Calculated properties

| formula | symmetry | theory | remark | result |
|---|---|---|---|---|
| AcPdTaO6 | P-31c | r2SCAN | - | splitting of the top two valence bands 0.00 eV |
| Ti6Nb3Au | P21/m, No. 11 | r2SCAN | - | number of electrons in occupied 3d states per Ti atom 2.9; mean energy of the filled titanium 3d states measured from the Fermi level -1.25 eV; number of electrons in occupied 4d states per Nb atom 4.5; mean energy of the filled niobium 4d states measured from the Fermi level -1.54 eV; number of electrons in occupied 5d states per Au atom 9.5; mean energy of the filled gold 5d states measured from the Fermi level -5.42 eV |
| CaC2-type LuC2 | - | r2SCAN | - | ⟨q_Bader⟩(Lu) 1.94 e; ⟨q_Bader⟩(C) -0.97 e |
| Ca2ErUO6 | R3, No. 146 | r²SCAN+U | 4f levels left out | computed Eg 2.78 eV |